r²SCAN gives Heusler Au₂ZrIn (space group Fm-3m) an elastic shear modulus of 27 GPa and a Young's modulus of 77 GPa.
r2SCAN+U predicts that Y3VO6 (space group Cmc21) has an elastic shear modulus of 64 GPa and a Young's modulus of 167 GPa.
r²SCAN gives Pd2In (space group Pnma) an elastic shear modulus of 37 GPa and a Young's modulus of 103 GPa.
r2SCAN+rVV10 gives MgSb₂Se₄ (space group C2/m) an elastic shear modulus of 12 GPa and a Young's modulus of 32 GPa.